DFT results

DFT-PBEsol gives trigonal Sn5GeSi3C3 (No. 157) a B_0 of 80 GPa.
DFT-PBEsol predicts that Y2PdCuAl4 (Amm2) has a B_0 of 98 GPa.
DFT-PBEsol predicts that tetragonal Pt4SO3 (No. 121) has a B_0 of 188 GPa.
DFT (LDA) predicts that orthorhombic Al2AsSbO8 (No. 65) has a B_0 of 234 GPa.
PET-OMat-S+D3(BJ) (machine-learned potential) gives rhombohedral Mg2NBr (No. 166) a B_0 of 83 GPa.
MACE-MPA-0 (machine-learned potential) predicts that rhombohedral Ba2SrH3O3Br3 (No. 146) has a B_0 of 33 GPa.
WC gives trigonal K3F2Cl (No. 164) a B_0 of 27 GPa.
PET-MAD-S 1.6 (machine-learned potential) predicts that tetragonal BaTiN2 (No. 122) has a B_0 of 101 GPa.
DFT-PBEsol gives orthorhombic TaNb2 (No. 63) a B_0 of 191 GPa.
Stillinger-Weber (force field) gives Zn4Te3Se (P-43m) a B_0 of 64 GPa.
hybrid DFT (HSE06) predicts that orthorhombic La2P (No. 58) has a B_0 of 39 GPa.
DFT-PBEsol predicts that rhombohedral Ta3Nb2 (No. 166) has a B_0 of 198 GPa.
PET-MAD-S 1.6 (machine-learned potential) predicts that Mg2CdSnS4 (R3m) has a B_0 of 72 GPa.
PET-OMAD-S (machine-learned potential) predicts that hexagonal beryllium nitride has a B_0 of 220 GPa.
DFT-PBEsol predicts that orthorhombic MnFe2Si3 (No. 65) has a B_0 of 189 GPa.
PET-OMat-S (machine-learned potential) predicts that monoclinic CoIr3Ge4 (No. 6) has a B_0 of 166 GPa.